Simulation summary

r2SCAN+rVV10 run on a-SiO2 with an OH site density of 4.1 sites/nm², reaction O-H* + HfCp(OMe)3 → O-Hf(C5H5)(OMe)2* + MeOH (HfCp(OMe)3 = (cyclopentadienyl)trimethoxohafnium) at a full inhibitor layer of acetic acid (bound by AcOH + OH* → C2H3O2* + H2O; 3.4 per nm²), less one molecule per cell,, 1.45 nm² cell (remark: one patch of a glass that a learned potential made; the slab has a lower form) finished: net Bader charge of the reacting H atom at the TS = 0.65 e, net Bader charge of the reacting Hf atom at the TS = 2.55 e
HSE06 on r2SCAN geometries run on amorphous oxide with a metal composition of In:Ga:Zn = 2:1:1, In atom (bonded to 6 O at 2.05 to 2.45 Å), defect-free, quenched sample 6 (remark: such values missed their lab check, which had only other elements; a learned potential made the glass) finished: quadrupole coupling constant C_Q of ¹¹⁵In = -268 MHz
r2SCAN+rVV10 run on CoCl2 surface with (10-14) orientation, reaction Co* + 2 Cl* + Hhfac(g) → Co vacancy + CoCl(hfac)(g) + HCl(g) at a top Co atom (originally bonded to 5 Cl), 1.49 nm² cell (remark: this method missed its lab check on which materials etch) finished: overall reaction energy per removed atom = 2.48 eV
r2SCAN meta-GGA run on orthorhombic titanium disilicide in #70, free-standing 1.32 nm diameter [010] nanowire, with a the shortest axis and c the longest, 81 atoms per repeat, as Ti27Si54 (remark: partly reconstructed from the ideal cut) finished: average bond length change upon relaxation from the ideal cut = -0.6 %, max. NW cross-sectional width (nucleus to nucleus) = 12.5 Å
HSE06 hybrid DFT run on titanium adatom defect on an unsupported 2H-WS2 monolayer with 4% in-plane biaxial tensile strain (remark: not checked against measurements) finished: binding energy of the free neutral atom to the sheet (positive if bound) = 2.17 eV
rev-vdW-DF2 run on Ti(OMe)4 adsorbed on bare cubic TaN(100), distorted, coverage 0.65 per nm², intact (remark: the same calculation in r2SCAN+rVV10 missed its lab check; the thin slab distorts; counts from the monomer, though the vapour can be largely dimers; the surface is metastable, as it has a lower form) finished: Ead (negative values indicate attraction to the surface) = -4.69 eV
G0W0 from r2SCAN + r2SCAN relaxation energies run on cubic calcium fluoride, substitutional silicon on the calcium site (Si_Ca) (remark: a charge may not be stable; an unsure finite-size correction; the host's gap may be too narrow; not converged with the cell's size; not checked against measurements) finished: charge-state transition level (-4/-3) referenced to the VBM = 10.86 eV
harmonic transition-state theory on RPBE//rev-vdW-DF2 run on surface reaction CH2ICH_ads → CH2CH_ads + I_ads on single-crystal Mo(110) (remark: no saddle, as the path falls straight to the products; a reactant or product has no intact minimum) finished: log10 of the backward rate constant in site⁻¹ s⁻¹ at 300 °C and unit coverages = -11.6
r2SCAN+rVV10 run on P21/c monoclinic phase of HfO2 with Al dopants at 12.5% of cation sites and charge-neutralizing O vacancies at 3.12% of sites, clamped to the polar phase's (001) plane at -2% biaxial strain, in its own lowest orientation, one quasi-random Hf28Al4O62 cell finished: mean atomic charge of Al from Bader analysis = 2.60 e, mean atomic charge of Hf from Bader analysis = 2.70 e, mean atomic charge of O from Bader analysis = -1.39 e
HSE06 (relaxed in HSE06) run on O vacancy with one H inside, in amorphous InZnO (cation ratio In:Zn = 1:1), 12 sampled sites that can trap electrons, Fermi level at the conduction band minimum (remark: a learned potential made the glass; not checked against measurements) finished: percentage of sites whose stable charge state is +1 = 100 %
transition-state theory on r2SCAN+rVV10 run on bare W(110), reaction Hf(NMe2)4 → Hf(NMe2)3* + NMe2* (Hf(NMe2)4 = tetrakis(dimethylamido)hafnium) at a full inhibitor layer of benzaldehyde (bound by benzaldehyde → C7H5O* + ½ H2; 2.0 per nm²), 1.48 nm² cell, gas at 10 Pa (remark: not checked against measurements; from a constrained structure, not a true saddle; the inhibitors move aside, over an unknown barrier; with estimated vibrations) finished: log10 of the site-normalised net rate (s⁻¹) at 150 °C, parallel reactions not considered = -6.6, log10 of the site-normalised net rate (s⁻¹) at 250 °C, parallel reactions not considered = -6.7, log10 of the site-normalised net rate (s⁻¹) at 350 °C, parallel reactions not considered = -6.7
HSE06 hybrid DFT run on α-alumina in #167, substitutional hydrogen on the oxygen site (H_O) (remark: this charge state isn't settled) finished: shortest H–Al bond length, q = -2 = 1.62 Å, Δr(H) from the lattice site, q = -2 = 1.26 Å, shortest H–Al bond length, q = -3 = 1.68 Å, Δr(H) from the lattice site, q = -3 = 1.25 Å
r2SCAN meta-GGA run on V_O defect in amorphous In-Ga oxide, In/Ga = 1/2, 180-atom sample no. 5, Fermi level at the conduction band minimum, against ½O2 (remark: a learned potential made the glass; not checked against measurements) finished: E_form,min + E_mig (long-range), charge +2 = 3.21 eV
RPBE//rev-vdW-DF2 run on H transfer to the surface, SiHOC(CH3)(CHC(CH3)(O))* → SiOC(CH3)(CHC(CH3)(O))* + H*, on Co(0001) finished: forward activation barrier from the adsorbed reactant = 0.60 eV
r2SCAN-D4//ωB97X-D3(BJ) run on the gas-phase dissociative ionization e⁻ + GaMe2(OMe) → GaMe(OMe) + CH3⁺ + 2 e⁻ (remark: not checked against measurements) finished: thermodynamic energy threshold E_thr at 0 K = 13.07 eV
harmonic transition-state theory on rev-vdW-DF2 run on reaction Rh(cod)(Cp)* + O* → Rh(cyclo[CCHCHCHCH])(cod)* + OH* on Rh(111) precovered with 5.1 O per nm², 1.57 nm² cell, cod: 1,5-cyclooctadiene (remark: this method missed its lab check on clean surfaces' barriers; the barrier may be too high, as the path starts above the reactants' lowest state; a lower path, on which other bonds change too, may exist; may be too fast, as any rise to the separated fragments isn't counted) finished: log10 of the site-normalized forward rate constant in s⁻¹ at unit coverages, 200 °C = 0.0, log10 of the site-normalized forward rate constant in s⁻¹ at unit coverages, 300 °C = 2.2, log10 of the site-normalized forward rate constant in s⁻¹ at unit coverages, 400 °C = 3.8